Calculated properties

triclinic Ti₆O₇ in P-1 / r²SCAN+U / formation enthalpy -2.8 eV/atom